Relaxed structures from a DFT study of the ligand transfer F* + SiF3Cl → Cl* + SiF4, which hands Cl to a top Li atom (originally bonded to 5 F) on LiF(100)

They can include metastable forms and reference structures, such as a clean host or a free molecule. Learned potentials proposed many of the starting structures, and made any amorphous part.

A slab (ClF78Li75Si), relaxed in r2SCAN+rVV10 with the first 60 atoms held:
155
Lattice="11.5842 0 0 -5.4514 10.2214 0 0 0 25" pbc="T T F"
F 0 0 6
F 2.726 0.682 6.001
F 5.452 1.363 6.001
F 8.177 2.044 6.001
F -0.681 2.726 6
F 2.045 3.407 6.001
F 4.77 4.088 6
F 7.496 4.77 6
F -1.363 5.451 6
F 1.363 6.133 6.001
F 4.089 6.814 6
F 6.814 7.496 6
F -2.044 8.177 6
F 0.682 8.859 6
F 3.407 9.54 6
Li 7.155 0.34 6.057
Li 9.881 1.022 6.057
Li 1.022 1.703 6.057
Li 3.748 2.385 6.057
Li 6.473 3.066 6.057
Li 9.199 3.748 6.058
Li 0.341 4.429 6.057
Li 3.066 5.111 6.057
Li 5.792 5.792 6.057
Li -3.066 6.473 6.057
Li -0.341 7.155 6.058
Li 2.385 7.836 6.057
Li 5.111 8.518 6.057
Li -3.748 9.199 6.057
Li -1.022 9.881 6.058
Li 0 0 7.998
F 7.155 0.341 8.009
Li 2.725 0.681 7.998
F 9.881 1.022 8.008
Li 5.451 1.363 7.999
F 1.023 1.704 8.008
Li 8.177 2.044 7.998
F 3.748 2.385 8.009
Li -0.682 2.725 7.998
F 6.474 3.067 8.008
Li 2.044 3.407 7.998
F 9.2 3.748 8.008
Li 4.77 4.088 7.998
F 0.341 4.429 8.008
Li 7.495 4.77 7.998
F 3.067 5.111 8.009
Li -1.363 5.451 7.998
F 5.793 5.792 8.008
Li 1.363 6.133 7.998
F -3.066 6.474 8.008
Li 4.088 6.814 7.998
F -0.34 7.155 8.008
Li 6.814 7.495 7.998
F 2.385 7.837 8.009
Li -2.045 8.177 7.998
F 5.111 8.518 8.008
Li 0.681 8.858 7.998
F -3.747 9.199 8.008
Li 3.407 9.54 7.998
F -1.022 9.881 8.008
F 11.581 0.002 9.991
Li 7.155 0.341 9.996
F 2.723 0.682 9.99
Li 9.881 1.022 9.997
F 5.452 1.36 9.991
Li 1.021 1.704 9.998
F 8.18 2.042 9.99
Li 3.745 2.383 9.996
F -0.678 2.733 9.999
Li 6.477 3.064 9.992
F 2.042 3.415 10.001
Li 9.199 3.748 9.995
F 4.767 4.09 9.995
Li 0.338 4.421 9.994
F 7.498 4.771 9.99
Li 3.077 5.105 9.993
F -1.354 5.453 9.998
Li 5.792 5.797 9.996
F 1.366 6.132 9.987
Li -3.069 6.473 9.994
F 4.081 6.813 10
Li -0.346 7.159 9.989
F 6.813 7.498 9.99
Li 2.392 7.843 9.995
F -2.04 8.175 9.994
Li 5.11 8.517 9.998
F 0.685 8.851 9.998
Li -3.752 9.202 9.992
F 3.403 9.534 9.999
Li -1.021 9.883 9.994
Li 1.377 6.127 11.894
Li 11.578 0.002 11.991
F 7.156 0.336 11.975
Li 2.721 0.684 11.986
F 9.878 1.024 11.976
Li 5.451 1.36 11.987
F 1.015 1.705 11.976
Li 8.18 2.042 11.988
F 3.747 2.384 11.972
Li -0.683 2.727 12
F 6.483 3.061 11.963
Li 2.037 3.408 12.015
F 9.205 3.749 11.975
Li 4.784 4.081 11.979
F 0.358 4.458 12.022
Li 7.497 4.77 11.986
F 3.051 5.121 12.011
Li -1.359 5.447 11.996
F 5.793 5.793 11.972
F -3.065 6.48 11.968
Li 4.083 6.82 12.018
F -0.313 7.138 12.001
Li 6.809 7.498 11.988
F 2.369 7.81 12.022
Li -2.059 8.186 11.976
F 5.106 8.523 11.976
Li 0.687 8.856 11.999
F -3.753 9.202 11.969
Li 3.406 9.54 11.999
F -1.028 9.876 11.968
Li 7.144 0.358 13.937
Li 9.874 1.027 13.942
Li 1.027 1.688 13.936
Li 3.75 2.367 13.938
Li 6.481 3.062 13.924
Li 9.179 3.751 13.937
F 4.814 4.061 13.945
Li 5.809 5.8 13.94
Li -3.081 6.471 13.925
Li -0.445 7.216 13.926
Li 5.126 8.522 13.939
Li -3.756 9.203 13.931
Li -1.029 9.896 13.924
F 0.002 -0.001 13.981
F 2.726 0.676 13.976
F 5.45 1.354 13.973
F 8.168 2.051 13.977
F -0.703 2.714 13.99
F 2.032 3.384 13.97
Li 0.267 4.348 14.043
F 7.503 4.776 13.974
Li 3.204 5.026 13.975
F -1.364 5.476 13.952
F 4.107 6.832 13.974
F 6.819 7.498 13.976
F -2.064 8.188 13.976
F 0.655 8.848 13.952
F 3.409 9.568 13.988
Li 2.426 7.948 14.055
F 1.446 6.086 14.384
F 2.998 5.135 15.947
F 1.867 7.57 16.11
F 0.314 5.174 16.183
Si 1.69 5.986 16.28
Cl 1.823 5.965 18.346

A slab (ClF78Li75Si), relaxed in r2SCAN+rVV10 with the first 60 atoms held:
155
Lattice="11.5842 0 0 -5.4514 10.2214 0 0 0 25" pbc="T T F"
F 0 0 6
F 2.726 0.682 6.001
F 5.452 1.363 6.001
F 8.177 2.044 6.001
F -0.681 2.726 6
F 2.045 3.407 6.001
F 4.77 4.088 6
F 7.496 4.77 6
F -1.363 5.451 6
F 1.363 6.133 6.001
F 4.089 6.814 6
F 6.814 7.496 6
F -2.044 8.177 6
F 0.682 8.859 6
F 3.407 9.54 6
Li 7.155 0.34 6.057
Li 9.881 1.022 6.057
Li 1.022 1.703 6.057
Li 3.748 2.385 6.057
Li 6.473 3.066 6.057
Li 9.199 3.748 6.058
Li 0.341 4.429 6.057
Li 3.066 5.111 6.057
Li 5.792 5.792 6.057
Li -3.066 6.473 6.057
Li -0.341 7.155 6.058
Li 2.385 7.836 6.057
Li 5.111 8.518 6.057
Li -3.748 9.199 6.057
Li -1.022 9.881 6.058
Li 0 0 7.998
F 7.155 0.341 8.009
Li 2.725 0.681 7.998
F 9.881 1.022 8.008
Li 5.451 1.363 7.999
F 1.023 1.704 8.008
Li 8.177 2.044 7.998
F 3.748 2.385 8.009
Li -0.682 2.725 7.998
F 6.474 3.067 8.008
Li 2.044 3.407 7.998
F 9.2 3.748 8.008
Li 4.77 4.088 7.998
F 0.341 4.429 8.008
Li 7.495 4.77 7.998
F 3.067 5.111 8.009
Li -1.363 5.451 7.998
F 5.793 5.792 8.008
Li 1.363 6.133 7.998
F -3.066 6.474 8.008
Li 4.088 6.814 7.998
F -0.34 7.155 8.008
Li 6.814 7.495 7.998
F 2.385 7.837 8.009
Li -2.045 8.177 7.998
F 5.111 8.518 8.008
Li 0.681 8.858 7.998
F -3.747 9.199 8.008
Li 3.407 9.54 7.998
F -1.022 9.881 8.008
F 11.582 0.002 9.99
Li 7.154 0.341 9.996
F 2.724 0.684 9.99
Li 9.883 1.023 9.996
F 5.453 1.36 9.99
Li 1.022 1.706 9.999
F 8.181 2.042 9.989
Li 3.746 2.383 9.996
F -0.676 2.734 9.999
Li 6.478 3.064 9.992
F 2.042 3.418 10.003
Li 9.199 3.749 9.996
F 4.767 4.091 9.995
Li 0.337 4.42 9.995
F 7.499 4.77 9.99
Li 3.077 5.104 9.992
F -1.354 5.453 9.999
Li 5.792 5.796 9.996
F 1.365 6.132 9.985
Li -3.069 6.471 9.995
F 4.079 6.811 10.002
Li -0.35 7.161 9.987
F 6.812 7.496 9.99
Li 2.392 7.845 9.994
F -2.042 8.176 9.993
Li 5.109 8.515 9.998
F 0.684 8.85 9.999
Li -3.753 9.205 9.99
F 3.403 9.531 9.999
Li -1.02 9.883 9.995
Li 1.371 6.13 11.875
Li 11.578 0.001 11.992
F 7.157 0.335 11.976
Li 2.722 0.689 11.986
F 9.881 1.022 11.968
Li 5.454 1.359 11.986
F 1.021 1.71 11.978
Li 8.183 2.041 11.987
F 3.754 2.385 11.971
Li -0.681 2.725 11.996
F 6.485 3.06 11.963
Li 2.04 3.419 12.019
F 9.206 3.749 11.976
Li 4.785 4.08 11.979
F 0.355 4.462 12.031
Li 7.499 4.768 11.984
F 3.048 5.123 12.021
Li -1.358 5.442 12.006
F 5.795 5.787 11.972
F -3.066 6.481 11.97
Li 4.076 6.81 12.021
F -0.32 7.143 12
Li 6.806 7.495 11.988
F 2.364 7.808 12.031
Li -2.07 8.193 11.968
F 5.105 8.517 11.978
Li 0.692 8.858 12.007
F -3.756 9.204 11.967
Li 3.41 9.54 11.994
F -1.028 9.877 11.97
Li 7.145 0.361 13.941
Li 9.879 1.024 13.938
Li 1.036 1.687 13.943
Li 3.759 2.359 13.934
Li 6.491 3.056 13.927
Li 9.175 3.749 13.943
Li 5.822 5.796 13.936
Li -3.084 6.466 13.931
Li -0.49 7.248 13.899
Li 5.129 8.515 13.944
Li -3.761 9.205 13.93
Li -1.029 9.903 13.933
F 2.727 0.686 13.975
F 5.452 1.355 13.971
F 8.169 2.049 13.976
F -0.707 2.688 13.974
F 2.07 3.416 13.958
F 4.835 4.05 13.965
F 7.504 4.773 13.972
Li 3.267 4.991 14.032
F -1.38 5.478 13.969
F 4.094 6.787 13.959
F 6.811 7.494 13.974
F -2.081 8.201 13.969
F 0.651 8.862 13.968
F 3.429 9.58 13.975
F -5.441 10.215 13.978
Li 0.245 4.28 14.096
Li 2.471 7.993 14.097
F 1.244 6.204 14.418
F 0.573 4.688 15.987
F 2.265 7.51 15.987
Si 1.518 6.04 16.112
F 2.89 5.215 16.199
Cl 0.465 6.672 17.765

A slab (ClF78Li75Si), relaxed in r2SCAN+rVV10 with the first 60 atoms held:
155
Lattice="11.5842 0 0 -5.4514 10.2214 0 0 0 25" pbc="T T F"
F 0 0 6
F 2.726 0.682 6.001
F 5.452 1.363 6.001
F 8.177 2.044 6.001
F -0.681 2.726 6
F 2.045 3.407 6.001
F 4.77 4.088 6
F 7.496 4.77 6
F -1.363 5.451 6
F 1.363 6.133 6.001
F 4.089 6.814 6
F 6.814 7.496 6
F -2.044 8.177 6
F 0.682 8.859 6
F 3.407 9.54 6
Li 7.155 0.34 6.057
Li 9.881 1.022 6.057
Li 1.022 1.703 6.057
Li 3.748 2.385 6.057
Li 6.473 3.066 6.057
Li 9.199 3.748 6.058
Li 0.341 4.429 6.057
Li 3.066 5.111 6.057
Li 5.792 5.792 6.057
Li -3.066 6.473 6.057
Li -0.341 7.155 6.058
Li 2.385 7.836 6.057
Li 5.111 8.518 6.057
Li -3.748 9.199 6.057
Li -1.022 9.881 6.058
Li 0 0 7.998
F 7.155 0.341 8.009
Li 2.725 0.681 7.998
F 9.881 1.022 8.008
Li 5.451 1.363 7.999
F 1.023 1.704 8.008
Li 8.177 2.044 7.998
F 3.748 2.385 8.009
Li -0.682 2.725 7.998
F 6.474 3.067 8.008
Li 2.044 3.407 7.998
F 9.2 3.748 8.008
Li 4.77 4.088 7.998
F 0.341 4.429 8.008
Li 7.495 4.77 7.998
F 3.067 5.111 8.009
Li -1.363 5.451 7.998
F 5.793 5.792 8.008
Li 1.363 6.133 7.998
F -3.066 6.474 8.008
Li 4.088 6.814 7.998
F -0.34 7.155 8.008
Li 6.814 7.495 7.998
F 2.385 7.837 8.009
Li -2.045 8.177 7.998
F 5.111 8.518 8.008
Li 0.681 8.858 7.998
F -3.747 9.199 8.008
Li 3.407 9.54 7.998
F -1.022 9.881 8.008
Li 7.155 0.339 9.997
F 2.73 0.688 9.997
Li 9.884 1.021 9.994
F 5.45 1.372 9.999
Li 1.022 1.705 9.998
F 8.172 2.048 9.996
Li 3.741 2.375 9.992
F -0.679 2.725 9.99
Li 6.482 3.06 9.989
F 2.054 3.41 10.001
Li 9.202 3.749 9.995
F 4.768 4.089 9.98
Li 0.342 4.426 9.998
F 7.486 4.767 9.997
Li 3.055 5.117 9.992
F -1.364 5.451 9.989
Li 5.796 5.801 9.989
F 1.369 6.13 9.997
Li -3.065 6.474 9.995
F 4.091 6.805 9.999
Li -0.343 7.157 9.993
F 6.809 7.487 9.995
Li 2.388 7.838 9.998
F -2.046 8.179 9.987
Li 5.11 8.518 9.997
F 0.682 8.861 9.99
Li -3.748 9.199 9.994
F 3.409 9.539 9.99
Li -1.02 9.88 9.997
F -5.449 10.22 9.989
Li 4.759 4.087 11.867
Li 0.004 -0.001 11.99
F 7.161 0.346 11.971
Li 2.722 0.674 11.99
F 9.884 1.021 11.971
Li 5.451 1.367 12.009
F 1.026 1.701 11.973
Li 8.186 2.04 11.988
F 3.766 2.412 12.023
Li -0.676 2.725 11.988
F 6.441 3.086 12.016
Li 2.051 3.409 12.021
F 9.199 3.742 11.968
F 0.341 4.432 11.972
Li 7.493 4.769 11.995
F 3.095 5.097 12.023
Li -1.363 5.452 11.985
F 5.771 5.759 12.018
Li 1.354 6.139 11.988
F -3.071 6.475 11.969
Li 4.091 6.811 12.011
F -0.347 7.16 11.964
Li 6.818 7.5 11.99
F 2.387 7.837 11.974
Li -2.045 8.179 11.987
F 5.117 8.515 11.973
Li 0.681 8.861 11.987
F -3.749 9.194 11.967
Li 3.411 9.539 11.988
F -1.021 9.885 11.973
Li 7.16 0.329 13.934
Li 9.886 1.022 13.937
Li 1.006 1.701 13.941
Li 9.216 3.753 13.929
Li 0.328 4.425 13.94
F 7.496 4.768 13.932
Li -3.046 6.474 13.93
Li -0.345 7.159 13.932
Li 2.382 7.857 13.941
Li 5.107 8.535 13.937
Li -3.743 9.197 13.941
Li -1.011 9.862 13.94
F 11.578 0.001 13.979
F 2.709 0.638 13.96
F 5.477 1.367 13.963
F 8.199 2.039 13.984
Li 3.685 2.242 14.034
F -0.683 2.726 13.975
Li 6.576 3.017 13.994
F 2.031 3.403 13.969
Li 2.941 5.208 14.03
F -1.368 5.447 13.974
Li 5.859 5.882 14.003
F 1.325 6.163 13.955
F 4.11 6.827 13.965
F 6.831 7.509 13.987
F -2.036 8.169 13.975
F 0.683 8.866 13.975
F 3.407 9.542 13.977
F 4.733 4.086 14.551
F 3.877 2.46 16.002
F 3.196 5.105 15.996
Si 4.27 3.973 16.377
Cl 6.228 4.485 16.765
F 3.831 3.862 17.912

A slab (ClF78Li75Si), relaxed in r2SCAN+rVV10 with the first 60 atoms held:
155
Lattice="11.5842 0 0 -5.4514 10.2214 0 0 0 25" pbc="T T F"
F 0 0 6
F 2.726 0.682 6.001
F 5.452 1.363 6.001
F 8.177 2.044 6.001
F -0.681 2.726 6
F 2.045 3.407 6.001
F 4.77 4.088 6
F 7.496 4.77 6
F -1.363 5.451 6
F 1.363 6.133 6.001
F 4.089 6.814 6
F 6.814 7.496 6
F -2.044 8.177 6
F 0.682 8.859 6
F 3.407 9.54 6
Li 7.155 0.34 6.057
Li 9.881 1.022 6.057
Li 1.022 1.703 6.057
Li 3.748 2.385 6.057
Li 6.473 3.066 6.057
Li 9.199 3.748 6.058
Li 0.341 4.429 6.057
Li 3.066 5.111 6.057
Li 5.792 5.792 6.057
Li -3.066 6.473 6.057
Li -0.341 7.155 6.058
Li 2.385 7.836 6.057
Li 5.111 8.518 6.057
Li -3.748 9.199 6.057
Li -1.022 9.881 6.058
Li 0 0 7.998
F 7.155 0.341 8.009
Li 2.725 0.681 7.998
F 9.881 1.022 8.008
Li 5.451 1.363 7.999
F 1.023 1.704 8.008
Li 8.177 2.044 7.998
F 3.748 2.385 8.009
Li -0.682 2.725 7.998
F 6.474 3.067 8.008
Li 2.044 3.407 7.998
F 9.2 3.748 8.008
Li 4.77 4.088 7.998
F 0.341 4.429 8.008
Li 7.495 4.77 7.998
F 3.067 5.111 8.009
Li -1.363 5.451 7.998
F 5.793 5.792 8.008
Li 1.363 6.133 7.998
F -3.066 6.474 8.008
Li 4.088 6.814 7.998
F -0.34 7.155 8.008
Li 6.814 7.495 7.998
F 2.385 7.837 8.009
Li -2.045 8.177 7.998
F 5.111 8.518 8.008
Li 0.681 8.858 7.998
F -3.747 9.199 8.008
Li 3.407 9.54 7.998
F -1.022 9.881 8.008
F 0.005 0.006 9.986
Li 7.156 0.341 9.995
F 2.727 0.687 9.989
Li 9.876 1.022 9.994
F 5.45 1.373 10
Li 1.021 1.699 9.987
F 8.175 2.054 9.998
Li 3.756 2.382 9.995
F -0.681 2.733 9.999
Li 6.47 3.06 10
F 2.048 3.409 9.979
Li 9.205 3.743 9.999
F 4.774 4.088 10.006
Li 0.335 4.437 9.995
F 7.496 4.769 9.992
Li 3.073 5.117 9.993
F -1.367 5.445 10.005
Li 5.788 5.793 9.999
F 1.362 6.126 9.991
Li -3.063 6.48 9.998
F 4.093 6.805 9.995
Li -0.341 7.154 9.997
F 6.816 7.486 9.996
Li 2.38 7.838 9.992
F -2.05 8.171 9.993
Li 5.113 8.518 9.99
F 0.677 8.86 9.982
Li -3.747 9.197 9.994
F 3.407 9.54 9.981
Li -1.023 9.879 9.995
Li 2.057 3.417 11.892
Li 7.494 4.769 11.907
F 5.109 8.522 11.949
F 7.149 0.336 11.96
Li 2.729 0.684 11.989
F 9.889 1.02 11.955
Li 5.447 1.356 11.995
F 1.039 1.732 11.989
Li 8.175 2.041 12.011
F 3.722 2.389 12.001
Li -0.678 2.728 11.994
F 6.487 3.082 12.023
F 9.177 3.763 12.024
Li 4.767 4.08 12.035
F 0.371 4.408 12.003
F 3.054 5.098 11.991
Li -1.364 5.453 12.022
F 5.816 5.776 12.021
Li 1.359 6.131 11.996
F -3.08 6.452 12.022
Li 4.091 6.826 11.977
F -0.346 7.161 11.961
Li 6.816 7.494 12.012
F 2.384 7.837 11.955
Li -2.043 8.182 11.987
Li 0.681 8.858 11.98
F -3.747 9.204 11.957
Li 3.404 9.537 11.974
F -1.023 9.883 11.966
Li 6.128 10.213 11.969
Li 7.17 0.307 13.929
F 2.688 0.679 13.94
Li 9.863 0.989 13.919
Li 0.964 1.62 13.928
F 8.193 1.975 13.948
F -0.654 2.696 13.948
F 4.717 4.056 13.943
F 1.36 6.15 13.947
F 4.088 6.865 13.944
Li -0.31 7.167 13.927
F 6.806 7.562 13.946
Li 2.381 7.849 13.931
Li 5.111 8.541 13.919
Li -3.759 9.211 13.922
Li -1.022 9.865 13.939
F 11.565 0 13.961
F 5.445 1.314 13.985
Li 3.797 2.306 14.045
Li 6.405 2.943 14.028
Li 9.306 3.654 14.03
Li 0.28 4.475 14.022
Li 3.116 5.23 13.97
F -1.315 5.48 13.956
Li 5.689 5.872 14.03
Li -2.989 6.594 14.029
F -2.026 8.21 13.98
F 0.69 8.854 13.966
F 3.408 9.528 13.959
F 2.061 3.474 14.357
Cl 7.496 4.767 15.044
F 2.979 5.051 15.939
F 3.18 2.367 16.086
F 0.686 3.668 16.233
Si 2.278 3.668 16.302
F 2.413 3.736 17.884
